First-principles data

Ge(100)-p(2×2) (clean, buckled dimers), C atom (in C9H17N2Zr; bonded to H, 2 C and Zr; one of 5 alike) of the adsorbed product of the step ZrCp(NMe2)3 → Zr(C5H5)(NMe2)2* + NMe2*, surface concentration Γ = 0.78 nm⁻²
functional: r²SCAN ΔSCF on r²SCAN+rVV10 geometries
remark: its lab check passed, but had no case like this; the product may have lower forms; less sure, as electrons probably drifted into a level that the hole pulls down
C 1s binding energy (referenced to the vacuum level of the adsorbate-free surface, calibrated to one measured line): 289.95 eV

reaction Ni(CH2CHCH2)(Cp)* → Ni(Cp)* + CH2CHCH2* on Al/Ni-terminated NiAl(110) precovered with 22.4 Ni per nm², supercell area of 0.94 nm²
functional: r²SCAN+rVV10//rev-vdW-DF2
remark: the same calculation in rev-vdW-DF2 missed its lab check on clean surfaces' barriers; the surface itself rearranges; may include the slab's own magnetism; the layer rearranges into a higher form than its reference, and a lower one may exist; only an estimate, as no saddle converged
transition-state energy referenced to the vapor-phase reactant: -3.16 eV

OsAl (Pm-3m), free-standing 0.43 nm thick (111) film, 5 atomic layers, both faces Al-terminated, 300 K, current along [10-1]
functional: DFT-r2SCAN
remark: not checked against measurements; magnetic here, unlike the bulk, perhaps spuriously; functionals differ widely on its moments
Sharvin conductance per unit width with E_F shifted by -0.2 eV: 3.55 G₀/nm
Sharvin conductance per unit width with E_F shifted by -0.1 eV: 4.19 G₀/nm
Sharvin conductance per unit width with E_F shifted by +0.1 eV: 5.82 G₀/nm
Sharvin conductance per unit width with E_F shifted by +0.2 eV: 5.26 G₀/nm

GaN(10-10) with 1 ML NH2 atop surface Ga and 1 ML H atop surface N (one per site), band of the N-H stretch of weakly hydrogen-bonded NH bonded to Ga and Si (one mode per cell) at the reacting site after the step N-H* + SiMe3(NMe2) → N-SiMe3* + HNMe2, 1.0 nm² surface cell
functional: r²SCAN+rVV10
remark: not checked against measurements; the product may have lower forms
IR intensity per cell from the dynamic dipole normal to the surface: 1.2 km/mol

C-on-O substitutional defect near the amorphous Al2O3/amorphous InGaZnO4 heterointerface, depth in a-InGaZnO4 = 1.2 Å, relative to interface 1
functional: DFT-r2SCAN
remark: one site in one model; one charge is only metastable; the glass itself may hold the carrier; a nearby site is lower; a lower state of another sort isn't counted; includes a wider rearrangement of the stack; an unsure charge correction; the same calculation in HSE06 missed its lab check
thermodynamic transition level ε(+5/+4) relative to the valence band maximum of amorphous InGaZnO4: -0.20 eV

Pd2Si (palladium silicide) (P-62m, hexagonal), C diffusing interstitially, highest saddle for diffusion along [001], C coordinated by 1 Si and 4 Pd, host Si off lattice sites
functional: DFT-r2SCAN
remark: rough, from a coarse k-mesh
relaxation volume: 13.0 Å^3

alpha-cristobalite SiO2 (101) surface carrying 4.9 × 10¹⁴ single silanols/cm², band of the symmetric Si-C stretch of CH3 bonded to Si (one mode per cell) at the reacting site after the step O-H* + SiMe3(NMe2) → O-SiMe3* + HNMe2, 1.6 nm² surface cell
functional: HSE06-D3(BJ)
remark: such values missed their lab check in r2SCAN+rVV10; the product may have lower forms; less sure, as it couples to atoms that were held
harmonic frequency ω: 605 cm^-1

the first transition state in the aqueous cleavage of the Al-O bond of Al(OH)F(H2O)-OAl(OH)2(H2O) (a cluster model of Al2O3) by HF, 3 further explicit waters, etchant at 1 mol/L, a path on which the metal first binds the new group; at this point: Al-F forms
functional: ωB97M-V/SMD//B3LYP-D4
Wiberg index of the scissile Al–O bond to the leaving group: 0.45
central Al atomic charge (IAO): 1.56 e
leaving O atom charge (IAO): -0.89 e
Wiberg bond index of the forming Al–F bond: 0.10

an extra Sn atom in amorphous Zr2Al2O7, mean over cells' lowest sites
functional: DD-PBE0 on r²SCAN geometries
remark: not checked against measurements; a learned potential made the glass
(4+/2+) CTL above the VBM: 3.23 eV

W(110)/a-Al2O3/W(110) stack with 6.2 extra O atoms per nm², Al atom (bonded to 5 O at 1.81 to 1.95 Å; bonded to the added O; 3.0 Å into the amorphous Al2O3 from the electrode's outer plane) at interstitial O (1.3 Å outside the electrode's outer plane) in a stack
functional: LAK ΔSCF on r²SCAN geometries
remark: atoms' shifts narrowly missed their lab check; one small model of the interface; the stack has a lower, rebuilt form; the shift's zero is unsure by a few tenths of an eV; the frozen core made Al's shifts 12% off in test molecules
Al 2p binding energy shift with respect to the average in defect-free amorphous Al2O3 at 3–5.5 Å from the metal: -0.01 eV

amorphous In-Ga-Zn oxide (In:Ga:Zn = 2:1:3), Zn atom (bonded to 4 O; 2.95 Å from the defect) at an O vacancy holding two H (charge +2; as one H on metal and a hydroxyl; the missing O was bonded to 3 In and 1 Zn; nearest metals In at 2.1 Å, In at 2.1 Å, Zn at 2.5 Å, In at 2.6 Å and Zn at 3.2 Å)
functional: DFT-r2SCAN
remark: not checked against measurements; a learned potential made the glass; without the cell's charged background, about 0.2 eV higher per unit of positive charge; with the core hole its sign may differ
Zn 1s BE shift (initial state only) vs. mean Zn BE of the defect-free film: 0.27 eV
Zn 1s BE shift (initial state only, same atom, defective minus pristine): 0.20 eV

Ni(tmeda)Cl2 adsorbed on Ni/Si-terminated NiSi(111) precovered with 7.8 Ni per nm², 1.54 nm² cell, tmeda: tetramethylethylenediamine
functional: rev-vdW-DF2
remark: this method missed its lab check on clean surfaces; an adsorbed state may be short-lived; it may split as it lands
E_ad (negative = bound): -2.76 eV

gaseous AsCl2(NEtMe), name: dichloro(ethylmethylamino)arsine
functional: G0W0@ωB97X-D3(BJ)//ωB97X-D3(BJ)
remark: not checked against measurements
electron binding energy of occupied level 17, numbered downward from the highest with degenerate levels taken together: 20.5 eV
electron binding energy of occupied level 18, numbered downward from the highest with degenerate levels taken together: 22.5 eV
electron binding energy of occupied level 19, numbered downward from the highest with degenerate levels taken together: 24.4 eV
electron binding energy of occupied level 20, numbered downward from the highest with degenerate levels taken together: 24.5 eV
electron binding energy of occupied level 21, numbered downward from the highest with degenerate levels taken together: 25.6 eV
electron binding energy of occupied level 22, numbered downward from the highest with degenerate levels taken together: 28.5 eV

(Mg, Sb) co-doped anatase TiO2 (2 Mg_Ti + 4 Sb_Ti in 12 f.u.), lowest in energy of the arrangements tried, relaxed to σ_ij = 0, P-1 space group
functional: r²SCAN+rVV10
remark: not checked against measurements
smallest of the lattice parameters a, b and c: 3.843 Å
median of the lattice constants a, b and c: 3.857 Å
largest unit cell length: 9.694 Å
volume per formula unit: 35.92 Å^3
maximum ionic displacement relative to the ideal sites: 0.16 Å

clean Ni(111), ordered monolayer of the carboxylic acid C13H23F3O2 (R-COOH → RCOO* + ½ H2, R = 12,12,12-trifluorododecyl), Γ = 4.81 molecules nm⁻², 1/cell
functional: BEEF-vdW on rev-vdW-DF2 geometries
remark: this kind of calculation missed its lab check; such changes were mostly too negative
coating-induced work function change: 0.24 eV

rutile germanium oxide, Si_Ge–V_Ge complex, charge -3, spin 1/2, about C1 symmetry, nucleus: O with 1 Si at 1.80 Å and 1 Ge at 1.93 Å, with the most spin
functional: DFT-HSE06
remark: the sign means little, as η is near 1
¹⁷O NQCC: -13.0 MHz
η_Q: 0.98